{"compound": "CuMnS2", "space_group": "P63/mmc, No. 194", "system": "using the CuCoS2 cell parameters", "method": "DFT-PBEsol", "magnetic moment [μ_B/atom]": 0.5}